Relaxed structures from a DFT study of Cd on Ga's site at the As core of the 90° Shockley partial in GaAs (F-43m)

They can include metastable forms and reference structures, such as a clean host or a free molecule. Learned potentials proposed many of the starting structures, and made any amorphous part.

The defect in the dipole's cell (As288CdGa287, charge -1), relaxed in r2SCAN:
576
Lattice="19.6274 -19.6999 0.0151 21.968 19.6999 -0.0305 0 0 16.0337" pbc="T T T"
Ga 22.722 -15.994 0.009
As 15.676 -13.53 0.011
As 22.623 -13.538 0.006
Ga 17.998 -12.71 0.012
As 17.964 -10.251 0.009
As 10.979 -10.245 0.022
Ga 20.284 -9.436 0.007
As 20.304 -6.978 0.013
Ga 22.618 -6.156 0.012
Ga 29.526 -6.217 0.043
Ga 8.595 -6.11 0.016
Ga 15.701 -6.14 0
As 8.502 -3.654 0.016
As 22.764 -3.695 0.002
As 29.557 -3.749 -0.001
Ga 3.808 -2.861 0.014
Ga 18.194 -2.871 -0.001
As 18.54 -0.427 -0.002
Ga 1.102 0.417 0.021
As 35.442 2.828 0.006
As 21.147 2.869 -0.006
Ga 16.644 3.747 -0.003
Ga 23.476 3.708 -0.008
Ga 37.752 3.712 -0.011
As 30.6 6.118 0.033
As 16.713 6.181 0.003
As 23.584 6.164 -0.004
Ga 12.149 6.955 -0.013
Ga 19.005 6.989 -0.004
Ga 25.911 6.983 0.002
Ga 32.937 6.966 0.001
As 12.149 9.374 0.004
As 19.026 9.435 0.001
As 25.947 9.443 -0.002
Ga 14.434 10.199 0.031
Ga 21.32 10.265 -0.007
Ga 28.272 10.268 0.01
As 21.284 12.72 -0.011
As 28.247 12.732 -0.007
Ga 16.712 13.46 0.004
Ga 23.584 13.547 -0.013
As 23.472 16.002 -0.022
Ga 18.843 16.798 -0.02
As 3.444 -0.412 0.078
Ga 7.909 0.401 0.057
Ga 30.585 3.633 0.091
As 14.443 12.638 0.09
Ga 31.865 -3.025 0.208
Ga 13.891 0.613 0.267
As 32.428 -0.629 0.727
Ga 11.646 0.607 1.301
As 34.721 -0.619 1.743
Ga 12.176 -6.046 1.942
As 12.241 -3.565 1.85
As 28.791 -0.472 1.947
Ga 24.334 0.425 1.929
As 10.972 2.928 1.893
Ga 8.708 7.014 1.942
As 16.979 -16.815 2.013
Ga 19.285 -15.984 2.016
As 19.169 -13.532 2.012
As 26.048 -13.503 1.986
Ga 14.468 -12.742 2.017
Ga 21.477 -12.713 2.009
As 14.462 -10.26 2.01
As 21.44 -10.259 2.006
As 28.309 -10.256 1.984
Ga 30.623 -9.515 2.002
Ga 9.815 -9.382 2.03
Ga 16.798 -9.433 2.015
Ga 23.744 -9.432 2.003
As 30.611 -7.088 2.03
As 16.831 -6.965 2.021
As 23.767 -6.98 2.004
As 9.826 -6.891 2.016
Ga 19.166 -6.153 2.016
Ga 26.079 -6.18 1.991
As 5.024 -3.664 2.026
As 19.306 -3.693 2.017
As 26.168 -3.72 1.994
Ga 35.101 -3.042 2.008
Ga 21.646 -2.859 2
Ga 28.475 -2.937 2.001
Ga 14.686 -2.811 1.976
As 21.977 -0.41 1.984
Ga 17.506 0.407 2.029
Ga 39.267 0.431 1.973
As 4.238 2.875 1.998
As 17.721 2.864 2.001
As 24.639 2.875 1.987
Ga 34.15 3.575 2.01
Ga 20.024 3.696 2.001
Ga 27.009 3.681 2
Ga 6.494 3.758 1.959
Ga 13.219 3.804 1.971
As 27.087 6.15 2.002
As 34.098 6.077 1.996
As 13.281 6.217 2.009
As 20.132 6.151 2
Ga 15.581 6.976 2.011
Ga 22.437 6.988 2.001
Ga 29.434 6.954 2.043
As 15.59 9.411 2.028
As 22.475 9.446 1.999
As 29.461 9.44 2.015
Ga 17.877 10.235 2.009
Ga 24.787 10.278 2
As 17.853 12.683 2.015
As 24.765 12.738 1.993
Ga 20.129 13.524 2
Ga 27.081 13.576 2
As 20.004 15.977 1.984
Ga 22.282 16.819 1.981
As 21.955 19.275 1.986
Ga 32.897 -6.31 2.118
Ga 7.345 -2.786 2.063
As 15.215 -0.404 2.056
Ga 4.647 0.428 2.064
As 31.705 2.775 2.14
As 32.851 -3.876 2.237
As 7.03 -0.334 2.201
Ga 31.034 0.395 2.456
As 11.758 -0.361 3.632
Ga 11.193 -2.748 3.912
As 38.071 -0.43 3.916
Ga 27.648 0.405 3.901
Ga 35.685 0.411 3.881
Ga 9.861 3.802 3.922
As 9.849 6.232 3.94
As 20.439 -16.821 4.018
Ga 22.732 -15.991 4.021
As 15.674 -13.542 4.015
As 22.62 -13.541 4.014
Ga 17.998 -12.718 4.014
Ga 24.914 -12.718 4.006
As 10.978 -10.258 4.027
As 17.969 -10.259 4.013
As 24.868 -10.272 4.007
Ga 27.167 -9.476 3.996
Ga 13.301 -9.385 4.005
Ga 20.29 -9.441 4.01
As 20.325 -6.984 4.009
As 27.157 -7.042 4.004
As 13.316 -6.896 3.982
Ga 29.471 -6.34 4.012
Ga 22.642 -6.157 4.006
Ga 15.672 -6.109 4.02
Ga 8.673 -5.994 4.027
As 29.456 -3.92 3.998
As 36.235 -3.772 4.032
As 22.762 -3.7 4.001
As 15.777 -3.644 4.029
As 8.7 -3.488 4.03
Ga 3.784 -2.872 4.019
Ga 25.08 -2.881 3.996
Ga 18.161 -2.849 4.016
As 3.442 -0.418 4.017
As 25.349 -0.423 3.971
Ga 1.124 0.424 3.995
Ga 14.06 0.384 4.045
Ga 20.877 0.42 4.021
As 28.147 2.833 4.024
As 14.294 2.852 3.955
As 21.158 2.872 4.002
As 35.411 2.857 3.997
As 7.575 3 3.989
Ga 16.587 3.675 4
Ga 23.489 3.705 3.995
Ga 37.749 3.699 3.979
As 16.69 6.129 4.011
As 23.597 6.168 4
Ga 32.937 6.948 4.009
Ga 12.143 7.008 4.002
Ga 18.987 6.956 4.005
Ga 25.924 6.999 4.001
As 12.135 9.433 4.009
As 19.021 9.407 4.006
As 25.969 9.467 4.001
Ga 14.443 10.188 4.037
Ga 21.314 10.25 4.005
Ga 28.3 10.31 4.01
As 21.288 12.706 4
As 28.306 12.793 4
Ga 16.695 13.476 4.019
Ga 23.582 13.537 3.996
As 23.456 15.991 3.987
Ga 18.847 16.816 3.981
As 18.527 -0.407 4.074
Ga 30.567 3.614 4.135
As 30.594 6.103 4.074
As 14.432 12.618 4.08
Ga 31.666 -3.052 4.244
Ga 8.071 0.611 4.287
As 31.151 -0.642 4.774
Ga 10.31 0.6 5.325
As 28.848 -0.622 5.762
As 34.771 -0.484 5.929
Ga 39.245 0.419 5.929
As 10.942 2.921 5.904
As 16.956 -16.824 6.017
Ga 19.269 -15.996 6.02
As 19.159 -13.54 6.021
As 26.046 -13.501 6.025
Ga 14.505 -12.701 6.019
Ga 21.47 -12.722 6.02
As 21.431 -10.267 6.017
As 28.311 -10.258 6.003
As 14.48 -10.233 6.005
Ga 30.617 -9.489 6.028
Ga 9.816 -9.387 6.03
Ga 16.812 -9.424 6.013
Ga 23.735 -9.443 6.011
As 30.607 -7.058 6.018
As 16.844 -6.965 6.006
As 23.753 -6.994 6.012
As 9.825 -6.896 6.029
Ga 19.176 -6.154 6.006
Ga 26.064 -6.209 6.018
Ga 12.172 -6.049 6.008
As 26.128 -3.759 6.011
As 4.999 -3.694 6.015
As 19.316 -3.698 6.006
As 12.228 -3.563 6.005
Ga 28.43 -3.032 5.992
Ga 35.074 -2.952 6.02
Ga 21.654 -2.866 6.007
Ga 7.306 -2.806 6.014
As 21.991 -0.418 6.015
Ga 24.31 0.437 5.997
As 4.234 2.88 6.013
As 17.701 2.861 6.013
As 24.622 2.885 6.007
Ga 13.239 3.696 5.965
Ga 20.017 3.685 6.005
Ga 26.975 3.711 5.997
Ga 34.23 3.69 6.039
Ga 6.5 3.76 6.018
As 13.268 6.139 5.981
As 20.127 6.144 6.01
As 27.075 6.171 6.011
As 34.151 6.154 6.011
Ga 15.561 6.949 6.014
Ga 8.714 7.005 5.963
Ga 22.436 6.977 6.005
Ga 29.419 6.981 6.049
As 15.584 9.39 6.034
As 22.472 9.435 6.008
As 29.455 9.458 6.022
Ga 17.875 10.214 6.008
Ga 24.784 10.263 6.006
As 17.861 12.661 6
As 24.755 12.721 6.001
Ga 20.13 13.529 5.998
Ga 27.068 13.553 5.998
As 20.006 15.987 5.989
Ga 22.286 16.829 5.989
As 21.972 19.288 5.965
Ga 32.904 -6.3 6.093
Ga 14.642 -2.783 6.057
As 6.749 -0.398 6.093
Ga 4.469 0.418 6.055
Ga 17.33 0.416 6.072
As 32.863 -3.863 6.176
As 14.936 -0.335 6.199
As 31.904 2.824 6.153
Ga 32.543 0.437 6.468
As 10.199 -0.385 7.636
Ga 10.815 -2.771 7.913
As 25.511 -0.421 7.935
Ga 27.899 0.438 7.888
Ga 35.922 0.387 7.885
Ga 9.874 3.772 7.925
As 20.429 -16.824 8.027
Ga 22.722 -15.994 8.027
As 15.675 -13.531 8.027
As 22.623 -13.538 8.024
Ga 17.997 -12.711 8.027
Ga 24.907 -12.675 8.018
As 17.963 -10.252 8.023
As 10.979 -10.246 8.038
As 24.88 -10.233 8.017
Ga 13.312 -9.412 8.014
Ga 20.284 -9.437 8.02
Ga 27.189 -9.432 8.011
As 20.303 -6.979 8.014
As 27.204 -6.986 8.024
As 13.351 -6.94 7.99
Ga 22.617 -6.156 8.007
Ga 29.523 -6.215 8.015
Ga 8.595 -6.11 8.034
Ga 15.701 -6.14 8.016
As 36.228 -3.8 8.005
As 8.502 -3.654 8.034
As 15.833 -3.685 8.011
As 22.762 -3.695 8.013
As 29.553 -3.747 8.037
Ga 3.808 -2.861 8.031
Ga 18.194 -2.871 8.017
Ga 25.087 -2.869 8.014
As 18.54 -0.427 8.017
As 38.221 -0.437 7.966
Ga 1.102 0.417 8.039
Ga 20.861 0.419 8.001
As 35.44 2.826 8.022
As 7.63 2.879 7.998
As 21.147 2.869 8.013
As 28.183 2.876 7.976
As 14.363 2.995 8.008
Ga 16.645 3.747 8.017
Ga 23.476 3.708 8.011
Ga 37.751 3.71 8.005
As 30.6 6.114 8.047
As 9.842 6.203 7.962
As 16.713 6.182 8.023
As 23.584 6.164 8.015
Ga 12.15 6.953 7.978
Ga 19.005 6.989 8.015
Ga 25.911 6.983 8.019
Ga 32.937 6.965 8.017
As 12.15 9.371 7.982
As 19.026 9.435 8.02
As 25.947 9.443 8.016
Ga 14.434 10.197 8.035
Ga 21.32 10.265 8.011
Ga 28.272 10.268 8.028
As 21.284 12.72 8.009
As 28.247 12.731 8.012
Ga 16.712 13.457 7.992
Ga 23.584 13.547 8.006
As 23.472 16.002 7.995
Ga 18.845 16.797 7.996
As 3.444 -0.412 8.094
Ga 7.908 0.401 8.073
Ga 30.586 3.628 8.102
As 14.443 12.636 8.066
Ga 31.864 -3.028 8.241
Ga 13.891 0.614 8.287
As 32.423 -0.631 8.75
Ga 11.646 0.61 9.319
As 34.719 -0.623 9.76
As 30.673 -7.126 9.907
As 12.242 -3.565 9.868
Ga 24.337 0.424 9.949
As 10.971 2.93 9.911
As 16.976 -16.817 10.029
Ga 19.281 -15.987 10.032
As 19.165 -13.535 10.028
As 26.047 -13.506 10.005
Ga 14.469 -12.741 10.033
Ga 21.471 -12.717 10.025
As 14.463 -10.259 10.026
As 21.431 -10.264 10.021
As 28.31 -10.248 10.012
Ga 30.636 -9.517 9.981
Ga 9.816 -9.382 10.047
Ga 16.799 -9.433 10.031
Ga 23.734 -9.435 10.024
As 16.835 -6.966 10.035
As 23.732 -6.983 10.001
As 9.828 -6.891 10.033
Ga 19.172 -6.155 10.027
Ga 26.038 -6.189 10.02
Ga 12.178 -6.045 9.96
As 5.023 -3.665 10.043
As 19.308 -3.695 10.032
As 26.171 -3.723 10.011
Ga 35.093 -3.048 10.024
Ga 21.648 -2.863 10.018
Ga 28.471 -2.899 10.039
Ga 14.687 -2.809 9.995
As 21.98 -0.413 10
As 28.788 -0.442 9.952
Ga 17.506 0.408 10.048
Ga 39.264 0.429 9.99
As 4.237 2.873 10.016
As 17.721 2.866 10.021
As 24.642 2.874 10.003
Ga 34.151 3.579 10.026
Ga 20.023 3.696 10.02
Ga 27.011 3.678 10.014
Ga 6.493 3.756 9.976
Ga 13.215 3.818 9.986
As 27.088 6.148 10.017
As 34.099 6.08 10.012
As 13.271 6.234 10.019
As 20.13 6.152 10.02
Ga 8.704 7.025 9.961
Ga 15.573 6.983 10.026
Ga 22.436 6.988 10.019
As 15.58 9.418 10.043
As 22.473 9.446 10.018
As 29.462 9.439 10.031
Ga 17.867 10.239 10.024
Ga 24.785 10.276 10.018
As 17.833 12.687 10.025
As 24.762 12.736 10.013
Ga 20.114 13.522 10.015
Ga 27.078 13.575 10.018
As 20.001 15.976 10.001
Ga 22.279 16.816 9.997
As 21.952 19.272 10.001
Ga 32.907 -6.323 10.099
Ga 7.344 -2.787 10.08
As 15.215 -0.401 10.076
Ga 4.646 0.426 10.081
Ga 29.436 6.952 10.058
As 7.03 -0.335 10.219
As 31.708 2.783 10.154
As 32.847 -3.885 10.262
Ga 31.032 0.408 10.478
As 11.757 -0.359 11.649
Ga 11.194 -2.746 11.929
As 38.068 -0.431 11.932
Ga 27.653 0.414 11.922
Ga 35.682 0.412 11.898
Ga 9.859 3.808 11.94
As 20.431 -16.83 12.035
Ga 22.723 -16.004 12.038
As 22.604 -13.559 12.03
As 15.672 -13.542 12.032
Ga 17.996 -12.719 12.031
Ga 24.894 -12.74 12.023
As 10.98 -10.255 12.043
As 17.967 -10.261 12.029
As 24.839 -10.307 12.023
Ga 27.121 -9.476 12.012
Ga 13.303 -9.383 12.022
Ga 20.287 -9.443 12.027
As 27.025 -7.079 12.019
As 20.319 -6.986 12.026
As 13.321 -6.895 11.999
Cd 29.479 -6.42 12.032
Ga 22.635 -6.161 12.022
Ga 15.679 -6.109 12.037
Ga 8.673 -5.994 12.044
As 29.447 -3.858 12.001
As 36.23 -3.771 12.05
As 22.764 -3.703 12.018
As 15.78 -3.644 12.045
As 8.7 -3.488 12.047
Ga 3.781 -2.874 12.035
Ga 18.165 -2.852 12.033
Ga 25.084 -2.885 12.013
As 3.44 -0.42 12.034
As 25.356 -0.425 11.989
Ga 1.12 0.417 12.012
Ga 20.881 0.417 12.038
As 28.15 2.841 12.042
As 14.289 2.865 11.972
As 21.16 2.87 12.019
As 35.409 2.858 12.014
As 7.575 3 12.005
Ga 16.583 3.682 12.018
Ga 23.491 3.703 12.012
Ga 37.747 3.699 11.995
As 16.682 6.136 12.028
As 9.846 6.238 11.957
As 23.598 6.166 12.017
Ga 12.136 7.029 12.019
Ga 18.98 6.96 12.022
Ga 25.926 6.994 12.018
Ga 32.939 6.952 12.025
As 19.011 9.412 12.023
As 12.12 9.453 12.025
As 25.97 9.464 12.018
Ga 21.306 10.25 12.022
Ga 28.3 10.309 12.027
As 21.274 12.706 12.017
As 28.306 12.792 12.016
Ga 16.676 13.475 12.036
Ga 23.572 13.535 12.013
As 23.453 15.989 12.004
Ga 18.841 16.815 11.998
As 18.53 -0.409 12.091
Ga 14.058 0.394 12.063
As 30.596 6.106 12.091
Ga 14.43 10.197 12.054
As 14.412 12.624 12.097
Ga 30.571 3.619 12.152
Ga 31.643 -3.026 12.257
Ga 8.07 0.612 12.304
As 31.16 -0.609 12.801
Ga 10.31 0.602 13.342
As 28.857 -0.593 13.792
As 34.769 -0.479 13.948
Ga 39.243 0.418 13.945
As 10.941 2.924 13.92
As 16.953 -16.825 14.034
Ga 19.267 -15.998 14.037
As 19.155 -13.543 14.039
As 26.045 -13.503 14.04
Ga 14.508 -12.697 14.036
Ga 21.464 -12.726 14.037
As 21.423 -10.271 14.036
As 14.483 -10.23 14.023
As 28.312 -10.248 14.008
Ga 9.817 -9.386 14.047
Ga 16.815 -9.423 14.032
Ga 23.726 -9.445 14.024
As 16.85 -6.965 14.026
As 23.718 -6.995 14.048
As 9.827 -6.895 14.045
Ga 19.183 -6.155 14.029
Ga 26.024 -6.218 14.022
Ga 12.174 -6.048 14.024
As 26.134 -3.763 14.026
As 4.998 -3.695 14.031
As 19.319 -3.7 14.024
As 12.229 -3.562 14.021
Ga 28.432 -3.005 13.98
Ga 21.658 -2.869 14.024
Ga 35.062 -2.95 14.035
Ga 7.305 -2.806 14.03
As 21.996 -0.421 14.033
Ga 24.316 0.435 14.013
As 4.233 2.878 14.029
As 17.7 2.862 14.026
As 24.625 2.884 14.025
Ga 13.233 3.711 13.984
Ga 20.017 3.685 14.019
Ga 26.979 3.708 14.019
Ga 6.499 3.759 14.035
As 20.125 6.145 14.024
As 13.257 6.158 14.004
As 27.077 6.169 14.031
As 34.154 6.162 14.029
Ga 8.71 7.017 13.977
Ga 15.553 6.958 14.033
Ga 22.435 6.976 14.02
As 22.47 9.435 14.022
As 29.456 9.458 14.039
Ga 17.865 10.219 14.028
Ga 24.783 10.261 14.021
As 17.841 12.665 14.025
As 24.752 12.72 14.015
Ga 20.115 13.527 14.018
Ga 27.066 13.552 14.013
As 20.002 15.986 14.006
Ga 22.282 16.826 14.007
As 21.97 19.285 13.983
Ga 30.629 -9.489 14.08
Ga 32.919 -6.308 14.146
Ga 14.643 -2.782 14.072
As 6.749 -0.398 14.11
Ga 4.468 0.416 14.072
Ga 17.331 0.417 14.086
Ga 34.234 3.7 14.057
Ga 29.42 6.981 14.066
As 15.573 9.399 14.053
As 30.672 -7.095 14.171
As 32.854 -3.864 14.181
As 14.936 -0.333 14.212
As 31.909 2.844 14.177
Ga 32.548 0.462 14.489
As 10.199 -0.385 15.652
Ga 10.815 -2.771 15.928
Ga 27.908 0.434 15.914
Ga 35.926 0.39 15.9
Ga 9.874 3.773 15.941
As 20.429 -16.824 16.044
Ga 24.907 -12.675 16.03
As 24.88 -10.233 16.03
Ga 13.313 -9.412 16.032
Ga 27.189 -9.431 16.013
As 27.205 -6.985 16.022
As 13.352 -6.94 16.007
As 36.225 -3.798 16.02
As 15.833 -3.685 16.027
Ga 25.09 -2.868 16.018
As 25.515 -0.42 15.956
As 38.223 -0.436 15.984
Ga 20.861 0.418 16.015
As 7.63 2.88 16.015
As 28.185 2.874 16.006
As 14.363 2.994 16.021
As 9.842 6.204 15.975
